- Zr2Ni12Si7 (P-3), Ge_{Si} (6-fold site), 1 out of 14: PBEsol+DMFT largest lasting moment of a d shell in the paramagnet 0.062 μB, largest instantaneous moment of a d shell 0.994 μB
- rocksalt cadmium(II) sulfide, Ru_{Cd}, 1 out of 27: PBEsol+DMFT largest lasting moment of a d shell in the paramagnet 0.020 μB, largest instantaneous moment of a d shell 1.149 μB
- Li2CrO2F (P-3m1), O_{i} (q = 0), 24-atom host supercell: PBEsol+DMFT (remark: not the ground state) largest lasting moment of a d shell in the paramagnet 2.890 μB, largest instantaneous moment of a d shell 3.035 μB
- Cu2CdSnTe4 (I-42m), Mo_{Cu}, 1 out of 8: PBEsol+DMFT largest lasting moment of a d shell in the paramagnet 1.024 μB, largest instantaneous moment of a d shell 1.982 μB
- Fe4Co3Pd (I41/amd), (110) surface, 6.1 Å film: PBEsol+DMFT largest lasting moment of a d shell in the paramagnet 2.749 μB, largest instantaneous moment of a d shell 2.887 μB
- ZrFe3Ge2 (P63/mmc): PBEsol+DMFT largest lasting moment of a d shell in the paramagnet 2.451 μB, largest instantaneous moment of a d shell 2.686 μB
- Co6Pd (R-3m), Ir substituting for Co (site 1 of 3), 16.7% Ir: PBEsol+DMFT largest lasting moment of a d shell in the paramagnet 1.159 μB, largest instantaneous moment of a d shell 1.743 μB
- FeSi-type PdAl, Cr_{Al}, 1 out of 16: PBEsol+DMFT largest lasting moment of a d shell in the paramagnet 4.164 μB, largest instantaneous moment of a d shell 4.278 μB